| formula | symmetry | case | functional | remark | isotropic hyperfine parameter a(⁶⁹Ga) [MHz] | dipolar hyperfine coupling T(⁶⁹Ga) (A∥ = A$_{iso}$ + 2T) [MHz] |
|---|---|---|---|---|---|---|
| wurtzite gallium nitride | P6$_{3}$mc, No. 186 | Si on the Ga site neighboring Mn on the Ga site ($\mathrm{Si_{Ga}}$–$\mathrm{Mn_{Ga}}$), charge +1, spin 2, about Cs symmetry, nucleus: Ga with 4 N at 1.93 to 2.01 Å, 3.13 Å from the atom with the most spin, mean of 2 alike | DD-PBE0 on HSE06 geometries | the isotropic part lacks core polarization | 12.1 | 0.75 |